Calculated properties

formula & space group & system & theory & theoretical bandgap [eV] & experiment \\
\hline
Co$_2$Ru$_4$Ni$_6$Cu$_3$ & C2/m & - & HSE06 & 0.00 & - \\
NbRh(1 0 1) surface & P4/mmm & 4.6 Å film & HSE12s+SOC & 0.00 & bulk NbRh (L1_0, P4/mmm): band gap 0 eV (a metal, no gap) \\
BaSiO3 & R-3m & - & HSE06 & 5.40 & - \\
MgPd$_2$As(0 0 1) surface & Pnma & 14.0 Å film & HSEsol & 0.00 & - \\